bornhardtite (Co3Se4): theory against experiment

Density. Calculations give 6.58 g/cm³ with r²SCAN, 6.68 g/cm³ with r2SCAN+rVV10 and 6.863 g/cm³ with PBE. In the lab it is 6.17 g/cm³ (bornhardtite) and 6.166 g/cm³ (bornhardtite, calculated from X-ray cell).